DFT results

PBEsol ΔSCF on r²SCAN+rVV10 geometries gives a surface Ti atom (bonded to 8 Si, and to Cl and Ti of the adsorbate; level with the adsorbate-free surface's top heavy atom; one of 2 alike) beside reacted TiCl4 (split into Cl3Ti (on Si and Ti) and Cl (on Ti)) on clean C54-TiSi$_2$(001) (surface coverage 0.64 nm⁻²) (remark: its lab check passed, but had no case like this; the thin slab distorts; the surface is metastable, as it has a lower form; other products may be lower) a Ti 2p3/2 BE shift from the substrate signal of 0.58 eV.
PBEsol ΔSCF on r²SCAN+rVV10 geometries predicts that a surface Ti atom (bonded to 5 N, and to N of the adsorbate; 0.2 Å above the adsorbate-free surface's top heavy atom) beside the adsorbed product of the step SiMe3(NMe2) → SiMe3* + NMe2* on clean (100)-oriented TiN surface (surface coverage 0.86 nm⁻²) (remark: its lab check passed, but had no case like this; the product may have lower forms) has a Ti 2p3/2 BE shift from the substrate signal of 0.35 eV.